First-principles data

Calculations on the reaction C4H10O3P* + H* → C4H10 + HO3P* at a full inhibitor layer of butylphosphonic acid (bound by BuPO3H2 + OH* → PC4H10O3* + H2O; 3.4 per nm²) on amorphous SiO2 surface bearing 4.1 OH groups per nm² (1.45 nm² of surface per supercell) with transition-state theory on optB88-vdW//r2SCAN+rVV10 (remark: r2SCAN+rVV10 missed its lab check on layers' densities and losses; one patch of a glass that a learned potential made; other bonds change too; the loss may only thin the layer; the slab has a lower form; with estimated vibrations) yield a log10 of the site-normalized net reaction rate in s⁻¹ at 150 °C, with competing channels neglected of -23.7, a log10 of the site-normalized net reaction rate in s⁻¹ at 250 °C, with competing channels neglected of -16.8, a log10 of the site-normalized net reaction rate in s⁻¹ at 350 °C, with competing channels neglected of -12.0 and a log10 of the site-normalized net reaction rate in s⁻¹ at 450 °C, with competing channels neglected of -8.6.
With transition-state theory on HSE06-D3(BJ)//r2SCAN+rVV10, we obtain for the reaction N-H* + Hf(MeCp)2Me(OMe) → N-Hf(MeCp)2(OMe)* + CH4 (Hf(MeCp)2Me(OMe) = methoxo(methyl)bis(methylcyclopentadienyl)hafnium) at a full inhibitor layer of acetylacetone (enol) (bound by Hacac + NH2* → C5H7O2* + NH3; 3.4 per nm²) on non-crystalline Si3N4 with 4.3 surface NH2 and 4.3 surface NH per square nanometer (1.16 nm² slab cell, gas phase at 10 Pa) (remark: not checked against measurements; from a constrained structure, not a true saddle; its edge-sharing tetrahedra may be unusually reactive; one patch of a glass that a learned potential made; the final products' energy is unknown; the slab has a lower form; with estimated vibrations) a log10 of the site-normalized net reaction rate in s⁻¹ at 150 °C, with competing channels neglected of -90.3, a log10 of the site-normalized net reaction rate in s⁻¹ at 250 °C, with competing channels neglected of -73.9 and a log10 of the site-normalized net reaction rate in s⁻¹ at 350 °C, with competing channels neglected of -62.8.
Calculations on the reaction O-H* + HfCp(NMe2)3 → O-Hf(C5H5)(NMe2)2* + HNMe2 (HfCp(NMe2)3 = (cyclopentadienyl)tris(dimethylamido)hafnium) at a full inhibitor layer of butanoic acid (bound by nPrCOOH + OH* → C4H7O2* + H2O; 5.0 per nm²), less one molecule per cell, on amorphous HfO2 surface bearing 6.7 OH groups per nm² (1.19 nm² slab cell, gas phase at 10 Pa) with transition-state theory on optB88-vdW//r2SCAN+rVV10 (remark: not checked against measurements; a surface atom is drawn up, over an unknown barrier; an unconfirmed saddle; one patch of a glass that a learned potential made; with estimated vibrations) yield a log10 of the site-normalized net reaction rate in s⁻¹ at 150 °C, with competing channels neglected of -12.4, a log10 of the site-normalized net reaction rate in s⁻¹ at 250 °C, with competing channels neglected of -10.9 and a log10 of the site-normalized net reaction rate in s⁻¹ at 350 °C, with competing channels neglected of -9.9.
With transition-state theory on r2SCAN+rVV10, we obtain for the reaction BuPO3H2 → O2P(OH)Bu* + H* (by O-H scission, opening one of the surface's Si-Si bonds; BuPO3H2 = butylphosphonic acid) on Si(100) (2×1) reconstructed surface with every dimer atom capped by one H (1.18 nm² slab cell, gas phase at 10 Pa) (remark: this method missed its lab check on sticking probabilities; a lower path may exist; the product can fall back, so it assumes a further step that takes 1 s; with estimated vibrations) a log10 of the site-normalized net reaction rate in s⁻¹ at 150 °C, with competing channels neglected of -7.7, a log10 of the site-normalized net reaction rate in s⁻¹ at 250 °C, with competing channels neglected of -6.8, a log10 of the site-normalized net reaction rate in s⁻¹ at 350 °C, with competing channels neglected of -6.7 and a log10 of the site-normalized net reaction rate in s⁻¹ at 450 °C, with competing channels neglected of -7.8.
With transition-state theory on rev-vdW-DF2//r2SCAN+rVV10, we obtain for the reaction MoCl5 → MoCl4* + Cl* at a full inhibitor layer of bis(dimethylamino)dimethylsilane (bound by SiMe2(NMe2)2 + H* → SiC4H12N* + C2H7N; 1.8 per nm²), less one molecule per cell, on amorphous Al2O3 surface bearing 7.2 OH groups per nm² (1.11 nm² slab cell, gas phase at 10 Pa) (remark: not checked against measurements; one patch of a glass that a learned potential made; the product can fall back, so it assumes a further step that takes 1 s; the slab has a lower form; with estimated vibrations) a log10 of the site-normalized net reaction rate in s⁻¹ at 250 °C, with competing channels neglected of -4.7, a log10 of the site-normalized net reaction rate in s⁻¹ at 400 °C, with competing channels neglected of -6.1 and a log10 of the site-normalized net reaction rate in s⁻¹ at 550 °C, with competing channels neglected of -7.5.
With transition-state theory on optB88-vdW//r2SCAN+rVV10, we obtain for the reaction [C3H8N]* + HfCl4 → Cl* + [C3H8N]HfCl3* at a full inhibitor layer of trimethylamine (bound by NMe3 → C3H8N* + ½ H2; 3.2 per nm²) on Ru (0001), bare (1.57 nm² slab cell, gas phase at 10 Pa) (remark: not checked against measurements; from a constrained structure, not a true saddle; the product can fall back, so it assumes a further step that takes 1 s; the top may be a constrained point on the way into the layer; with estimated vibrations) a log10 of the site-normalized net reaction rate in s⁻¹ at 150 °C, with competing channels neglected of -2.6, a log10 of the site-normalized net reaction rate in s⁻¹ at 250 °C, with competing channels neglected of -4.7 and a log10 of the site-normalized net reaction rate in s⁻¹ at 350 °C, with competing channels neglected of -6.0.
With transition-state theory on optB88-vdW//r2SCAN+rVV10, we obtain for the reaction Mo(MeCp)(CO)2(NO) → O* + C8H7MoNO2* (Mo(MeCp)(CO)2(NO) = dicarbonyl(methylcyclopentadienyl)(nitrosyl)molybdenum) at a full inhibitor layer of bis(dimethylamino)dimethylsilane (bound by SiMe2(NMe2)2 → SiC6H17N2* + ½ H2; 2.0 per nm²), less one molecule per cell, on Mo (110), bare (1.54 nm² slab cell, gas phase at 10 Pa) (remark: not checked against measurements; from a constrained structure, not a true saddle; with estimated vibrations) a log10 of the site-normalized net reaction rate in s⁻¹ at 150 °C, with competing channels neglected of 4.2, a log10 of the site-normalized net reaction rate in s⁻¹ at 250 °C, with competing channels neglected of 4.2 and a log10 of the site-normalized net reaction rate in s⁻¹ at 350 °C, with competing channels neglected of 4.1.
Calculations on the reaction O-H* + HfCp2Cl2 → O-Hf(C5H5)Cl2* + CpH (HfCp2Cl2 = dichlorobis(cyclopentadienyl)hafnium) on hydroxylated monoclinic ZrO2 (-111) surface with a bridging OH density of 4.5 nm⁻² (1.33 nm² slab cell, gas phase at 10 Pa) with transition-state theory on r2SCAN+rVV10 (remark: this method missed its lab check on sticking probabilities; a higher saddle may lie on the way; a lower path may exist; includes a rearrangement of the surface; other bonds change too; with estimated vibrations) yield a log10 of the site-normalized net reaction rate in s⁻¹ at 150 °C, with competing channels neglected of -0.7, a log10 of the site-normalized net reaction rate in s⁻¹ at 250 °C, with competing channels neglected of 1.6, a log10 of the site-normalized net reaction rate in s⁻¹ at 350 °C, with competing channels neglected of 1.5 and a log10 of the site-normalized net reaction rate in s⁻¹ at 450 °C, with competing channels neglected of 1.0.
With transition-state theory on rev-vdW-DF2//r2SCAN+rVV10, we obtain for the reaction Ru(EtCp)2 → Ru(EtCp)* + EtCp* (Ru(EtCp)2 = bis(ethylcyclopentadienyl)ruthenium) at a full inhibitor layer of butylphosphonic acid (bound by BuPO3H2 → PC4H10O3* + ½ H2; 5.4 per nm²) on bare Cu(111) (1.48 nm² cell, gas at 10 Pa) (remark: not checked against measurements; a surface atom is drawn up, over an unknown barrier; from a constrained structure, not a true saddle; the final products' energy is unknown; with estimated vibrations) a log10 of the site-normalized net reaction rate in s⁻¹ at 150 °C, with competing channels neglected of -47.7, a log10 of the site-normalized net reaction rate in s⁻¹ at 250 °C, with competing channels neglected of -38.7 and a log10 of the site-normalized net reaction rate in s⁻¹ at 350 °C, with competing channels neglected of -32.6.
Calculations on the reaction Hf(NMe2)4 → C8H23HfN4* + H* (by C-H scission; Hf(NMe2)4 = tetrakis(dimethylamido)hafnium) at a full inhibitor layer of thiophene (bound by thiophene → C4H4S*; 2.7 per nm²), less one molecule per cell, on W (110), bare (1.48 nm² slab cell, gas phase at 10 Pa) with transition-state theory on optB88-vdW//r2SCAN+rVV10 (remark: not checked against measurements; assumes that the H is carried off; with estimated vibrations) yield a log10 of the site-normalized net reaction rate in s⁻¹ at 150 °C, with competing channels neglected of -0.2, a log10 of the site-normalized net reaction rate in s⁻¹ at 250 °C, with competing channels neglected of -1.4 and a log10 of the site-normalized net reaction rate in s⁻¹ at 350 °C, with competing channels neglected of -2.3.
With transition-state theory on r2SCAN+rVV10, we obtain for the reaction [C5H7O2]* + Ru(dmbd)(CO)3 → [C5H7O2]Ru(dmbd)(CO)2* + CO (Ru(dmbd)(CO)3 = tricarbonyl(2,3-dimethylbutadiene)ruthenium) at a full inhibitor layer of acetylacetone (enol) (bound by Hacac → C5H7O2* + ½ H2; 3.4 per nm²), less one molecule per cell, on pristine TiN(100) (1.78 nm² slab cell, gas phase at 10 Pa) (remark: not checked against measurements; from a constrained structure, not a true saddle; its electronic state is in doubt; the final products' energy is unknown; with estimated vibrations) a log10 of the site-normalized net reaction rate in s⁻¹ at 150 °C, with competing channels neglected of -29.7, a log10 of the site-normalized net reaction rate in s⁻¹ at 250 °C, with competing channels neglected of -24.7 and a log10 of the site-normalized net reaction rate in s⁻¹ at 350 °C, with competing channels neglected of -21.3.
With transition-state theory on optB88-vdW//r2SCAN+rVV10, we obtain for the reaction Hf(NMe2)4 → Hf(NMe2)3* + NMe2* (Hf(NMe2)4 = tetrakis(dimethylamido)hafnium) at a full inhibitor layer of (dimethylamino)trimethylsilane (bound by SiMe3(NMe2) → SiC3H9* + C2H6N*; 1.3 per nm²), less one molecule per cell, on clean (001) surface of C54-TiSi2 (1.57 nm² slab cell, gas phase at 10 Pa) (remark: not checked against measurements; the product can fall back, so it assumes a further step that takes 1 s; the slab has a lower form; with estimated vibrations) a log10 of the site-normalized net reaction rate in s⁻¹ at 150 °C, with competing channels neglected of 3.4, a log10 of the site-normalized net reaction rate in s⁻¹ at 250 °C, with competing channels neglected of 3.1 and a log10 of the site-normalized net reaction rate in s⁻¹ at 350 °C, with competing channels neglected of 2.8.